formula  case  theory  remark  base-10 logarithm of the zero-point-corrected forward rate in s⁻¹ at 125 °C  base-10 logarithm of the zero-point-corrected forward rate in s⁻¹ at 400 °C  log10 k_−1 (k_−1 in s⁻¹, reverse step, ZPE-corrected) at 125 °C  log10 k_−1 (k_−1 in s⁻¹, reverse step, ZPE-corrected) at 400 °C
N DB with two Si back bonds and one Ga back bond near the Si3N4/Al0.25Ga0.75N interfaces on the polar faces  1.1 Å into the amorphous Si3N4 from interface 1, the metal face, (0001), of Al0.25Ga0.75N against Si3N4, total charge 0, reaction: N• + H2 → N-H + H  HSE06 + transition-state theory with a kT/h prefactor  one path at one site in one model; the released atom ends up bonded, not free; not checked against measurements  11.0  12.0  -12.5  -1.9